Simulation summary

Within r2SCAN meta-GGA, Ti6Cu4In3Pb3 (Amm2) is found to have an average distance from Pb to its 12 nearest neighbors of 3.016 angstrom.